DFT results

4H-silicon carbide, rhodium interstitial defect, 4H polytype, charge 0, spin 1/2, about C1 symmetry, nucleus: Si with 4 C at 1.85 to 2.03 Å and 1 Rh at 2.26 Å, 1.97 Å from the atom with the most spin by DD-PBE0 on HSE06 geometries (remark: the isotropic part lacks core polarization) → Fermi-contact hyperfine coupling a for silicon-29 18.3 MHz, axial component b of the ²⁹Si hyperfine tensor (A∥ = a + 2b) 0.42 MHz
silicon-I, gold-sodium pair (Au_{Si}–Naᵢ), charge -1, spin 1/2, about C1 symmetry, nucleus: Si with 4 Si at 2.35 to 2.36 Å, 5.89 Å from the atom with the most spin by DD-PBE0 on HSE06 geometries (remark: the isotropic part lacks core polarization) → Fermi-contact hyperfine coupling a for silicon-29 -20.2 MHz, axial component b of the ²⁹Si hyperfine tensor (A∥ = a + 2b) -3.64 MHz